Computed values

α-cristobalite SiO$_{2}$(101) with 4.9 × 10¹⁴ OCH$_{3}$ cm⁻², etch step (*O)3Si(OCH3) + HCl(g) → (*O)3SiCl + CH3OH(g) (HCl replacing OCH3), in-plane cell area of 1.63 nm² by transition-state theory on HSE06-D3(BJ)//r²SCAN+rVV10 with a ωB97M-V cluster correction (remark: r2SCAN+rVV10 missed its lab check on barriers) → log10 of the rate of crossing the barrier in s⁻¹ (from the gas at 1 Torr, per free site, 25 °C) -17.1, log10 of the rate of crossing the barrier in s⁻¹ (from the gas at 1 Torr, per free site, 250 °C) -8.9, log10 of the rate of crossing the barrier in s⁻¹ (from the gas at 1 Torr, per free site, 600 °C) -4.4, log10 of the rate constant of crossing the barrier in s⁻¹ (from the adsorbed state, 25 °C) -11.6, log10 of the rate constant of crossing the barrier in s⁻¹ (from the adsorbed state, 250 °C) -1.6, log10 of the rate constant of crossing the barrier in s⁻¹ (from the adsorbed state, 600 °C) 3.7
Ge(110), with one H on each top Ge atom, etch step (*Ge)(*GeH)2Ge(OCH3) + HF(g) → (*Ge)(*GeH)GeF(OCH3) + *GeH2 (HF breaking the Ge-Ge chain bond), 1.36 nm² cell by transition-state theory on HSE06-D3(BJ)//r²SCAN+rVV10 with a ωB97M-V cluster correction (remark: r2SCAN+rVV10 missed its lab check on barriers) → log10 of the rate of crossing the barrier in s⁻¹ (from the gas at 1 Torr, per free site, 25 °C) -28.6, log10 of the rate of crossing the barrier in s⁻¹ (from the gas at 1 Torr, per free site, 250 °C) -15.1, log10 of the rate of crossing the barrier in s⁻¹ (from the gas at 1 Torr, per free site, 600 °C) -7.7, log10 of the rate constant of crossing the barrier in s⁻¹ (from the adsorbed state, 25 °C) -25.3, log10 of the rate constant of crossing the barrier in s⁻¹ (from the adsorbed state, 250 °C) -9.0, log10 of the rate constant of crossing the barrier in s⁻¹ (from the adsorbed state, 600 °C) -0.3